According to r2SCAN+rVV10, one NO molecule on free-standing graphene with a six-atom hole (one ring) whose 6 rim atoms each carry one H (at the transition state for passing through) has a distance of its centre of mass from the sheet's mid-plane of 0.03 Å, a lateral distance of its centre of mass from the defect's centre of 0.04 Å, an acute angle between the line from the molecule's N to its O and the sheet's normal of 24 degrees, a Bader charge of the molecule of -0.22 e, a shortest distance from the molecule's N to the sheet's H of 2.02 Å and a shortest distance from the molecule's O to the sheet's H of 1.99 Å.